Relaxed structures from a DFT study of interstitial Si near the interface of SiO2 on Si(001) (model 3)

They can include metastable forms and reference structures, such as a clean host or a free molecule. Learned potentials proposed many of the starting structures, and made any amorphous part.

A periodic cell (H6O69Si134, charge +1, net moment 1 μB), relaxed in r2SCAN:
209
Lattice="10.8886 0 0 0 10.8886 0 0.5359 0.1607 30.0152" pbc="T T T"
O 2.836 8.208 0.139
O 8.351 2.719 0.231
Si 4.423 4.133 0.629
Si 1.68 7.12 0.604
Si 3.954 9.329 0.622
Si 1.319 1.312 0.719
Si 9.168 9.122 0.742
Si 7.275 1.585 0.768
Si 9.467 3.788 0.82
Si 7.479 7.398 0.762
Si 2.836 5.425 1.846
Si 5.601 8.225 1.938
Si 2.856 0.05 1.969
Si 8.356 5.536 1.956
Si 0.117 8.228 1.969
Si 5.706 2.799 2.052
Si 8.319 10.863 2.094
Si 0.064 2.63 2.177
Si 4.254 1.407 3.324
Si 1.509 4.101 3.323
Si 4.243 6.778 3.259
Si 1.482 9.586 3.348
Si 7.015 4.185 3.397
Si 9.739 6.808 3.375
Si 6.862 9.581 3.408
Si 9.648 1.282 3.521
Si 2.875 8.168 4.636
Si 2.879 2.754 4.693
Si 0.183 5.449 4.739
Si 5.582 5.486 4.719
Si 8.301 8.182 4.691
Si 5.554 0.059 4.765
Si 8.314 2.755 4.763
Si 0.166 10.863 4.817
Si 1.524 1.391 6.094
Si 6.936 1.409 6.114
Si 4.233 4.113 6.075
Si 9.701 4.091 6.104
Si 1.542 6.83 6.068
Si 6.95 6.838 6.084
Si 4.195 9.534 6.064
Si 9.652 9.51 6.112
Si 2.884 5.472 7.449
Si 8.315 5.455 7.433
Si 0.15 8.159 7.44
Si 5.578 8.199 7.439
Si 2.856 10.898 7.444
Si 0.159 2.73 7.47
Si 5.581 2.766 7.459
Si 8.306 10.913 7.455
Si 4.215 1.391 8.785
Si 9.671 1.372 8.837
Si 1.526 4.096 8.809
Si 6.962 4.108 8.822
Si 4.238 6.834 8.829
Si 9.684 6.798 8.797
Si 1.489 9.537 8.807
Si 6.928 9.563 8.81
Si 8.303 8.165 10.123
Si 5.561 0.059 10.151
Si 2.883 2.738 10.174
Si 8.306 2.74 10.202
Si 11.042 5.436 10.158
Si 5.609 5.468 10.185
Si 2.856 8.197 10.183
Si 11.031 10.886 10.189
Si 1.53 1.365 11.529
Si 4.255 4.097 11.544
Si 1.508 6.785 11.523
Si 6.977 6.831 11.54
Si 9.634 9.503 11.505
Si 4.204 9.613 11.523
Si 6.89 1.399 11.553
Si 9.699 4.098 11.551
Si 10.97 8.097 12.846
Si 5.598 8.256 12.814
Si 8.222 10.844 12.828
Si 11.071 2.714 12.877
Si 2.91 5.457 12.896
Si 8.343 5.465 12.92
Si 5.57 2.771 12.989
Si 2.863 10.937 12.963
Si 9.605 1.316 14.085
Si 1.435 9.453 14.143
Si 1.578 4.055 14.249
Si 4.274 6.932 14.175
Si 6.989 4.155 14.323
Si 9.677 6.794 14.349
Si 6.899 9.531 14.293
Si 4.217 1.415 14.406
Si 10.888 10.762 15.411
Si 8.382 2.68 15.549
Si 2.814 8.185 15.53
Si 11.11 5.384 15.611
Si 5.765 5.77 15.568
Si 8.28 8.188 15.684
Si 5.594 10.915 15.721
Si 3.057 2.971 15.79
O 1.061 0.914 16.115
Si 10.104 3.65 16.819
Si 4.242 4.669 16.812
Si 1.801 6.559 16.896
Si 4.014 9.62 16.911
Si 7.286 1.168 16.97
Si 9.416 9.762 16.95
Si 6.89 7.071 17.243
Si 0.834 2.01 17.283
O 2.347 2.618 17.291
O 3.046 5.625 17.43
O 8.363 10.922 17.486
H 3.117 10.529 17.683
O 5.186 4.161 18.059
H 9.627 4.048 18.164
O 1.065 7.176 18.218
O 6.814 2.039 18.304
O 10.004 8.998 18.291
Si 5.358 8.472 18.396
O 0.369 1.169 18.59
Si 6.25 3.396 18.949
O 9.533 6.447 19.013
Si 10.631 7.666 18.983
Si 7.955 6.096 19.192
O 5.993 9.722 19.286
O 7.54 4.422 19.415
O 4.711 7.45 19.529
Si 10.893 1.106 20.152
O 5.534 3.129 20.346
O 9.29 0.938 20.421
O 11.077 8.052 20.487
O 7.634 6.579 20.741
O 4.673 0.695 20.792
O 0.484 2.504 20.791
Si 5.636 10.289 20.764
O 0.715 10.686 20.798
Si 4.451 7.6 21.123
O 3.063 2.706 21.189
Si 8.391 3.718 21.196
Si 4.58 2.228 21.275
O 1.524 4.855 21.401
O 2.937 7.168 21.457
Si 10.967 9.343 21.453
O 7.023 10.716 21.456
O 4.833 9.116 21.555
Si 8.591 10.984 21.636
Si 1.612 3.243 21.672
O 9.379 9.576 21.722
O 5.398 6.612 22
Si 6.935 6.23 22.164
Si 2.261 5.971 22.314
O 7.017 4.533 22.399
O 5.212 2.481 22.754
O 0.844 9.077 22.842
O 8.799 0.899 23.018
O 3.432 5.157 23.083
O 1.282 2.852 23.199
O 7.581 6.922 23.446
Si 6.223 3.47 23.519
O 1.303 6.578 23.455
H 1.807 3.22 23.917
Si 0.635 7.952 23.984
O 9.959 7.663 24.143
O 7.312 2.602 24.306
Si 8.156 1.206 24.463
O 5.442 4.453 24.517
Si 3.958 5.122 24.604
Si 8.553 7.205 24.73
O 7.21 10.848 24.919
O 4.092 6.594 25.234
O 2.866 4.178 25.339
O 1.249 8.442 25.375
O 9.376 1.472 25.475
O 8.701 5.81 25.54
O 7.995 8.406 25.661
O 5.473 8.847 25.685
H 2.726 10.478 25.682
Si 6.907 9.587 25.918
O 0.801 2.73 26.151
Si 4.577 7.663 26.366
Si 2.107 9.36 26.405
Si 10.203 2.249 26.627
Si 2.088 3.582 26.633
O 9.377 3.605 26.976
Si 8.986 5.181 27.014
O 3.273 8.38 27.003
O 3.135 2.607 27.373
O 5.309 4.146 27.383
O 6.954 10.192 27.418
O 5.438 6.819 27.455
O 1.677 4.821 27.571
O 1.133 9.95 27.55
O 5.407 1.446 27.715
O 10.209 6.028 27.682
O 10.391 1.182 27.833
O 7.622 5.341 27.855
Si 4.603 2.814 28.015
Si 6.032 5.441 28.079
Si 6.176 0.238 28.494
Si 0.609 5.541 28.552
Si 11.064 10.776 28.564
O 9.952 9.765 29.18
O 1.391 6.747 29.287
H 7.723 7.322 29.343
O 5.118 10.197 29.291
O 7.235 0.941 29.48
O 4.478 3.108 29.599
O 10.945 4.444 29.592
O 5.74 5.388 29.676
H 2.392 2.44 29.774
O 1.008 0.377 29.851

A periodic cell (H6O69Si134, charge +2), relaxed in r2SCAN:
209
Lattice="10.8886 0 0 0 10.8886 0 0.5359 0.1607 30.0152" pbc="T T T"
O 2.802 8.139 0.141
O 8.319 2.646 0.238
Si 4.429 4.01 0.591
Si 1.656 7.027 0.555
Si 3.928 9.253 0.609
Si 1.288 1.224 0.676
Si 7.445 7.316 0.741
Si 9.14 9.032 0.716
Si 7.257 1.496 0.754
Si 9.437 3.728 0.788
Si 2.851 5.356 1.816
Si 0.092 8.143 1.95
Si 5.584 8.16 1.937
Si 8.321 5.468 1.956
Si 2.832 10.875 1.958
Si 0.067 2.584 2.141
Si 5.673 2.692 2.058
Si 8.32 10.787 2.089
Si 4.22 6.723 3.242
Si 4.222 1.331 3.328
Si 1.502 4.055 3.294
Si 1.45 9.522 3.318
Si 6.973 4.119 3.374
Si 9.711 6.746 3.363
Si 6.845 9.528 3.396
Si 9.64 1.243 3.485
Si 2.854 8.121 4.635
Si 2.858 2.708 4.694
Si 0.174 5.402 4.73
Si 5.561 5.44 4.721
Si 8.285 8.135 4.695
Si 8.295 2.709 4.754
Si 0.148 10.816 4.806
Si 5.539 10.894 4.772
Si 1.497 1.353 6.083
Si 6.915 1.373 6.108
Si 4.207 4.076 6.072
Si 9.681 4.057 6.089
Si 1.516 6.795 6.062
Si 6.926 6.802 6.078
Si 4.172 9.493 6.06
Si 9.629 9.481 6.106
Si 8.302 5.431 7.437
Si 0.136 8.137 7.449
Si 5.558 8.169 7.449
Si 2.839 10.87 7.45
Si 0.138 2.703 7.474
Si 5.566 2.739 7.47
Si 2.864 5.446 7.461
Si 8.287 10.889 7.467
Si 4.19 1.371 8.79
Si 9.646 1.363 8.841
Si 1.498 4.079 8.812
Si 6.939 4.102 8.822
Si 4.214 6.819 8.835
Si 9.661 6.785 8.799
Si 1.468 9.526 8.813
Si 6.901 9.546 8.814
Si 8.284 8.16 10.135
Si 2.866 2.732 10.189
Si 8.287 2.747 10.216
Si 11.023 5.432 10.176
Si 5.593 5.467 10.205
Si 2.84 8.193 10.201
Si 5.537 10.932 10.175
Si 11.015 10.888 10.204
Si 1.507 1.376 11.547
Si 1.491 6.789 11.535
Si 9.609 9.514 11.506
Si 6.856 1.422 11.55
Si 4.229 4.104 11.555
Si 9.67 4.112 11.574
Si 6.955 6.843 11.559
Si 4.178 9.603 11.555
Si 10.956 8.118 12.85
Si 8.198 10.877 12.817
Si 11.058 2.74 12.908
Si 2.893 5.468 12.921
Si 5.579 8.253 12.866
Si 5.547 2.793 13.011
Si 8.32 5.491 12.955
Si 2.846 10.957 12.991
Si 9.573 1.343 14.083
Si 4.271 6.901 14.23
Si 1.415 9.471 14.157
Si 1.553 4.096 14.289
Si 6.868 9.608 14.29
Si 4.187 1.458 14.433
Si 6.958 4.18 14.353
Si 9.663 6.843 14.361
Si 10.87 10.806 15.416
Si 2.814 8.207 15.531
Si 8.372 2.72 15.553
Si 8.276 8.297 15.64
Si 11.09 5.444 15.652
Si 5.744 5.746 15.683
Si 5.576 0.098 15.758
Si 3.036 3.015 15.843
O 1.033 0.987 16.086
Si 10.07 3.707 16.836
Si 1.799 6.622 16.929
Si 3.98 9.673 16.904
Si 7.265 1.273 17.025
Si 4.211 4.662 16.981
Si 9.389 9.858 16.96
Si 6.91 7.188 17.169
Si 0.784 2.055 17.283
O 2.303 2.647 17.322
O 8.345 0.128 17.507
O 3.012 5.666 17.493
H 3.055 10.572 17.651
H 9.565 4.069 18.176
O 1.105 7.327 18.22
O 6.837 2.195 18.346
O 4.977 4.09 18.33
Si 5.384 8.548 18.342
O 9.981 9.081 18.276
O 11.156 1.198 18.556
O 9.595 6.499 18.898
Si 6.327 3.572 19.016
Si 10.633 7.758 18.962
Si 7.984 6.295 19.092
O 6.081 9.822 19.149
O 7.47 4.715 19.199
O 4.796 7.558 19.525
Si 10.873 1.262 20.146
O 4.682 0.918 20.347
O 9.283 1.202 20.509
O 7.713 7.045 20.534
O 11.027 8.162 20.474
Si 5.627 10.498 20.547
O 0.608 2.667 20.626
O 5.888 3.236 20.628
O 0.644 10.819 20.805
O 3.2 3.03 20.895
Si 4.542 7.83 21.111
Si 4.568 2.282 21.186
O 6.951 11 21.315
O 1.575 5.027 21.417
O 4.739 9.423 21.371
Si 10.864 9.466 21.416
Si 1.728 3.403 21.517
O 3.068 7.3 21.478
Si 8.526 0.268 21.608
O 9.266 9.72 21.604
Si 7.383 3.501 21.897
Si 7.179 6.676 22.033
O 5.62 7.079 22.059
O 7.337 5.086 22.158
Si 2.373 6.111 22.325
O 4.855 2.079 22.77
O 0.671 9.184 22.828
O 1.524 2.812 22.998
O 8.653 0.921 23.08
O 3.543 5.252 23.057
O 7.924 7.258 23.347
O 1.425 6.747 23.46
Si 5.989 2.855 23.686
H 1.934 3.219 23.77
Si 0.744 8.105 24.019
O 5.283 4.037 24.539
Si 8.065 0.889 24.581
Si 3.954 4.963 24.586
O 10.174 7.73 24.557
O 6.82 1.934 24.719
Si 8.703 7.152 24.778
O 7.433 10.326 24.892
O 2.709 4.117 25.215
O 1.577 8.762 25.212
O 8.786 5.628 25.371
O 4.192 6.346 25.362
O 9.295 1.304 25.534
O 5.484 8.64 25.775
O 7.988 8.034 25.94
Si 6.956 9.278 26.026
O 0.775 2.567 26.106
H 3.086 10.552 26.161
Si 2.048 3.463 26.545
Si 4.583 7.471 26.461
Si 2.286 9.378 26.519
Si 10.18 2.112 26.615
O 9.387 3.49 26.946
Si 9.021 5.073 26.889
O 3.267 8.187 27.074
O 3.171 2.535 27.24
O 5.372 4.035 27.383
O 6.956 10.073 27.443
O 1.662 4.657 27.557
O 10.239 5.933 27.564
O 5.423 6.704 27.617
O 1.165 9.836 27.605
O 5.392 1.342 27.724
O 7.671 5.284 27.747
O 10.405 1.082 27.854
Si 4.599 2.726 27.965
Si 6.103 5.314 28.087
Si 0.598 5.442 28.483
Si 6.163 11.024 28.482
Si 11.057 10.663 28.57
O 1.39 6.638 29.241
O 9.923 9.652 29.157
H 7.692 7.234 29.325
O 5.092 10.109 29.286
O 7.215 0.84 29.485
O 4.399 3.04 29.551
O 10.878 4.403 29.556
H 2.33 2.285 29.652
O 5.893 5.186 29.701
O 0.934 0.246 29.917

A periodic cell (H6O69Si134), relaxed in r2SCAN:
209
Lattice="10.8886 0 0 0 10.8886 0 0.5359 0.1607 30.0152" pbc="T T T"
O 2.806 8.126 0.135
O 8.315 2.639 0.231
Si 4.432 3.998 0.607
Si 1.663 7.013 0.57
Si 3.929 9.241 0.619
Si 1.291 1.222 0.689
Si 9.153 9.024 0.731
Si 7.259 1.487 0.767
Si 9.433 3.717 0.799
Si 7.454 7.315 0.754
Si 2.854 5.345 1.812
Si 0.102 8.129 1.948
Si 5.584 8.155 1.937
Si 8.326 5.459 1.953
Si 2.833 10.864 1.955
Si 0.055 2.572 2.146
Si 5.678 2.681 2.059
Si 8.323 10.781 2.084
Si 4.222 1.323 3.333
Si 1.502 4.043 3.297
Si 4.224 6.712 3.251
Si 1.452 9.513 3.329
Si 6.977 4.112 3.383
Si 9.714 6.737 3.368
Si 6.848 9.522 3.4
Si 9.64 1.228 3.501
Si 2.856 8.113 4.625
Si 2.859 2.701 4.686
Si 8.298 2.701 4.747
Si 0.175 5.393 4.724
Si 5.563 5.429 4.715
Si 8.286 8.129 4.685
Si 0.151 10.81 4.803
Si 5.541 10.885 4.767
Si 1.501 1.346 6.087
Si 6.917 1.368 6.109
Si 9.683 4.047 6.091
Si 4.208 4.066 6.075
Si 1.52 6.788 6.062
Si 6.93 6.794 6.077
Si 4.174 9.483 6.061
Si 9.63 9.471 6.106
Si 2.866 5.44 7.449
Si 8.303 5.424 7.425
Si 0.135 8.13 7.437
Si 5.562 8.162 7.437
Si 2.842 10.865 7.439
Si 0.141 2.696 7.464
Si 5.567 2.732 7.459
Si 8.29 10.883 7.454
Si 4.195 1.362 8.787
Si 9.649 1.355 8.837
Si 1.501 4.073 8.809
Si 6.942 4.094 8.818
Si 4.218 6.812 8.83
Si 9.665 6.777 8.795
Si 1.469 9.518 8.807
Si 6.905 9.541 8.809
Si 8.287 8.154 10.121
Si 2.869 2.726 10.174
Si 8.29 2.741 10.201
Si 11.025 5.427 10.163
Si 5.596 5.461 10.191
Si 2.842 8.188 10.184
Si 5.542 10.927 10.162
Si 11.018 10.881 10.19
Si 1.511 1.37 11.537
Si 6.863 1.415 11.545
Si 4.233 4.096 11.547
Si 1.494 6.784 11.527
Si 6.959 6.838 11.55
Si 9.612 9.507 11.498
Si 4.183 9.597 11.544
Si 9.674 4.105 11.564
Si 10.958 8.113 12.838
Si 5.581 8.25 12.847
Si 8.204 10.872 12.806
Si 11.062 2.736 12.888
Si 2.898 5.464 12.906
Si 8.323 5.486 12.939
Si 5.552 2.789 12.998
Si 2.851 10.951 12.974
Si 9.583 1.339 14.073
Si 1.418 9.467 14.144
Si 4.279 6.898 14.219
Si 1.558 4.09 14.275
Si 6.962 4.18 14.345
Si 6.871 9.601 14.278
Si 4.191 1.452 14.423
Si 9.664 6.837 14.352
Si 10.875 10.801 15.402
Si 8.374 2.715 15.537
Si 2.815 8.2 15.514
Si 11.093 5.436 15.636
Si 8.27 8.285 15.631
Si 5.58 0.091 15.745
Si 5.754 5.752 15.674
Si 3.038 3.012 15.826
O 1.036 0.963 16.104
Si 10.074 3.698 16.821
Si 1.804 6.613 16.915
Si 3.977 9.665 16.89
Si 9.39 9.849 16.933
Si 7.269 1.27 17.013
Si 4.223 4.656 16.96
Si 6.913 7.192 17.184
Si 0.785 2.051 17.282
O 2.303 2.648 17.307
O 8.352 0.121 17.485
O 3.02 5.661 17.476
H 3.051 10.571 17.626
H 9.578 4.068 18.162
O 1.107 7.312 18.21
O 9.994 9.079 18.248
O 6.851 2.187 18.325
O 4.998 4.075 18.285
Si 5.383 8.558 18.338
O 11.156 1.221 18.573
O 9.591 6.507 18.897
Si 10.635 7.757 18.947
Si 6.336 3.561 19.023
O 7.485 4.708 19.121
Si 7.983 6.275 19.11
O 6.068 9.851 19.122
O 4.818 7.581 19.546
Si 10.855 1.285 20.162
O 4.677 1.004 20.268
O 9.261 1.213 20.503
O 11.03 8.178 20.454
Si 5.574 10.57 20.49
O 0.614 2.675 20.648
O 5.893 3.258 20.582
O 7.725 6.956 20.584
O 0.615 10.832 20.821
O 3.21 3.069 20.911
Si 4.523 7.936 21.112
Si 4.618 2.353 21.158
O 4.58 9.549 21.266
O 6.911 10.994 21.289
Si 10.826 9.472 21.403
Si 1.743 3.412 21.534
O 1.585 5.041 21.454
O 3.09 7.31 21.489
Si 8.484 0.269 21.581
O 9.225 9.717 21.555
Si 7.653 3.712 22.106
Si 7.134 6.744 22.096
O 5.668 7.409 22.119
Si 2.405 6.121 22.346
O 6.945 5.187 22.357
O 4.905 2.098 22.731
O 0.6 9.175 22.829
O 1.531 2.817 23.013
O 8.614 0.895 23.063
O 3.583 5.271 23.07
O 8.017 7.286 23.353
O 1.46 6.775 23.478
Si 6.07 2.852 23.655
H 1.96 3.216 23.78
Si 0.759 8.122 24.033
Si 8.047 0.862 24.575
O 5.277 3.965 24.566
Si 3.993 4.926 24.591
O 6.769 1.842 24.743
O 10.228 7.72 24.655
Si 8.742 7.146 24.805
O 7.493 10.266 24.9
O 2.706 4.126 25.213
O 1.628 8.836 25.169
O 8.809 5.61 25.374
O 4.235 6.309 25.378
O 9.299 1.305 25.5
O 5.502 8.62 25.79
O 7.998 7.995 25.977
Si 6.978 9.252 26.044
O 0.782 2.557 26.102
H 3.138 10.553 26.23
Si 2.054 3.459 26.54
Si 4.599 7.445 26.467
Si 2.313 9.379 26.524
Si 10.182 2.093 26.595
O 9.392 3.47 26.944
Si 9.029 5.054 26.894
O 3.266 8.156 27.054
O 3.177 2.534 27.238
O 5.38 4.027 27.394
O 6.963 10.066 27.449
O 1.662 4.645 27.56
O 10.243 5.913 27.576
O 5.431 6.695 27.641
O 1.169 9.812 27.595
O 5.389 1.329 27.734
O 7.677 5.27 27.745
O 10.402 1.05 27.822
Si 4.604 2.718 27.97
Si 6.112 5.301 28.103
Si 0.603 5.425 28.497
Si 6.165 11.013 28.493
Si 11.065 10.648 28.564
O 1.394 6.621 29.25
O 9.938 9.641 29.164
H 7.703 7.235 29.335
O 5.095 10.091 29.287
O 7.215 0.83 29.492
O 4.404 3.035 29.553
O 10.884 4.38 29.564
H 2.338 2.303 29.684
O 5.909 5.169 29.714
O 0.955 0.255 29.89

A periodic cell (H6O69Si134, charge +2), relaxed in HSE06:
209
Lattice="10.8886 0 0 0 10.8886 0 0.5359 0.1607 30.0152" pbc="T T T"
O 2.839 8.193 0.178
O 8.342 2.716 0.275
Si 1.685 7.108 0.644
Si 1.312 1.287 0.745
Si 4.41 4.131 0.664
Si 3.952 9.317 0.66
Si 7.267 1.582 0.805
Si 7.478 7.386 0.807
Si 9.161 9.112 0.776
Si 9.461 3.777 0.862
Si 2.838 5.423 1.888
Si 2.844 0.029 2
Si 8.35 5.523 1.994
Si 0.11 8.214 1.993
Si 5.598 8.213 1.971
Si 5.688 2.784 2.077
Si 8.312 10.853 2.12
Si 0.067 2.616 2.201
Si 4.242 1.39 3.346
Si 1.507 4.088 3.346
Si 4.243 6.769 3.291
Si 7.002 4.171 3.418
Si 9.735 6.795 3.399
Si 1.472 9.567 3.374
Si 6.857 9.57 3.431
Si 9.646 1.268 3.539
Si 2.872 2.738 4.71
Si 5.576 5.471 4.742
Si 2.868 8.153 4.655
Si 8.295 8.168 4.705
Si 5.545 0.045 4.779
Si 8.306 2.739 4.771
Si 0.179 5.434 4.754
Si 0.158 10.847 4.834
Si 1.517 1.376 6.104
Si 6.93 1.393 6.119
Si 4.226 4.094 6.088
Si 9.693 4.075 6.108
Si 1.536 6.814 6.078
Si 6.946 6.824 6.095
Si 4.188 9.519 6.073
Si 9.643 9.494 6.122
Si 8.309 5.437 7.434
Si 0.143 8.14 7.441
Si 5.569 8.184 7.441
Si 2.849 10.88 7.447
Si 0.148 2.714 7.47
Si 5.576 2.744 7.46
Si 2.875 5.455 7.453
Si 8.296 10.896 7.455
Si 4.212 1.367 8.783
Si 9.661 1.356 8.829
Si 1.515 4.079 8.805
Si 6.954 4.088 8.814
Si 4.228 6.818 8.823
Si 9.68 6.778 8.793
Si 1.482 9.518 8.802
Si 6.92 9.546 8.806
Si 8.295 8.145 10.106
Si 5.551 10.92 10.15
Si 2.879 2.721 10.156
Si 8.295 2.722 10.19
Si 5.6 5.448 10.167
Si 11.034 5.419 10.153
Si 2.845 8.177 10.174
Si 11.022 10.869 10.17
Si 1.526 1.347 11.497
Si 6.88 1.382 11.537
Si 4.245 4.081 11.523
Si 9.683 4.08 11.534
Si 1.504 6.765 11.516
Si 6.967 6.808 11.514
Si 9.629 9.482 11.477
Si 4.194 9.58 11.518
Si 11.069 2.698 12.836
Si 10.961 8.084 12.821
Si 5.584 8.205 12.799
Si 8.217 10.819 12.792
Si 2.907 5.434 12.884
Si 8.324 5.45 12.895
Si 2.848 10.919 12.931
Si 5.554 2.757 12.962
Si 9.619 1.287 14.027
Si 1.431 9.437 14.115
Si 1.558 4.039 14.219
Si 4.277 6.883 14.188
Si 6.888 9.501 14.241
Si 6.973 4.135 14.296
Si 9.66 6.779 14.31
Si 4.193 1.404 14.363
Si 10.881 10.745 15.376
Si 8.398 2.662 15.46
Si 2.811 8.17 15.499
Si 11.091 5.38 15.568
Si 5.752 5.702 15.62
Si 8.27 8.175 15.64
Si 5.573 10.885 15.639
Si 3.019 2.943 15.756
O 1.033 0.885 16.119
Si 7.282 1.134 16.819
Si 10.084 3.642 16.76
Si 4.159 4.636 16.831
Si 1.766 6.568 16.856
Si 4.006 9.621 16.867
Si 9.394 9.756 16.899
Si 6.877 7.093 17.217
Si 0.805 2.008 17.254
O 2.319 2.6 17.263
O 2.989 5.622 17.416
O 8.337 10.918 17.423
H 3.125 10.538 17.642
O 6.758 2.062 18.123
H 9.578 4.049 18.093
O 4.953 4.087 18.212
O 1.048 7.209 18.175
O 9.968 9.008 18.255
Si 5.355 8.502 18.359
O 11.216 1.21 18.582
Si 6.232 3.392 18.78
Si 10.631 7.705 18.949
O 9.546 6.468 19.006
Si 7.975 6.136 19.157
O 6.02 9.749 19.236
O 7.486 4.43 19.303
O 4.722 7.51 19.526
Si 10.964 1.173 20.16
O 5.989 3.031 20.41
O 9.369 1.086 20.515
O 11.074 8.102 20.45
O 4.72 0.765 20.699
O 0.71 2.532 20.743
Si 5.686 10.343 20.697
O 7.738 6.381 20.788
O 0.743 10.721 20.777
O 3.326 2.975 20.942
Si 7.722 3.557 21.029
Si 4.476 7.691 21.112
Si 4.705 2.26 21.243
O 1.601 4.905 21.442
Si 10.978 9.385 21.424
O 7.065 10.836 21.357
O 2.98 7.246 21.484
O 4.872 9.211 21.524
Si 8.631 0.169 21.645
Si 1.839 3.3 21.583
O 9.39 9.641 21.683
O 5.465 6.732 21.972
Si 6.953 6.25 22.198
Si 2.307 6.05 22.345
O 6.886 4.525 22.411
O 5.244 2.482 22.744
O 0.827 9.114 22.82
O 8.745 0.924 23.056
O 1.741 2.722 23.075
O 3.489 5.263 23.122
O 1.313 6.641 23.454
O 7.628 6.874 23.479
Si 6.166 3.465 23.633
H 2.07 3.199 23.843
Si 0.641 8.012 23.988
O 9.969 7.709 24.169
O 7.275 2.602 24.364
Si 8.131 1.202 24.519
O 5.376 4.428 24.603
Si 3.914 5.161 24.672
Si 8.583 7.221 24.777
O 7.184 10.848 24.954
O 2.789 4.208 25.325
O 4.08 6.607 25.318
O 1.277 8.521 25.353
O 9.352 1.484 25.509
O 8.745 5.832 25.579
O 7.98 8.419 25.671
O 5.464 8.843 25.743
H 2.748 10.536 25.757
Si 6.89 9.591 25.966
O 0.777 2.718 26.164
Si 4.56 7.682 26.448
Si 2.105 9.406 26.439
Si 2.054 3.583 26.643
Si 10.185 2.252 26.669
O 9.368 3.615 27.001
O 3.249 8.407 27.044
Si 8.99 5.192 27.06
O 3.139 2.633 27.348
O 5.308 4.157 27.418
O 5.411 6.83 27.529
O 6.939 10.212 27.451
O 1.642 4.809 27.587
O 1.095 9.963 27.561
O 10.202 6.03 27.742
O 5.382 1.455 27.766
O 10.366 1.18 27.861
O 7.607 5.365 27.856
Si 4.585 2.831 28.044
Si 6.024 5.447 28.127
Si 6.159 0.249 28.54
Si 0.605 5.529 28.601
Si 11.036 10.772 28.597
O 9.935 9.755 29.211
O 1.411 6.717 29.326
O 5.117 10.195 29.333
H 7.726 7.305 29.389
O 7.223 0.951 29.512
O 4.424 3.142 29.616
O 10.938 4.433 29.632
O 5.757 5.371 29.72
H 2.401 2.392 29.789
O 0.983 0.368 29.878
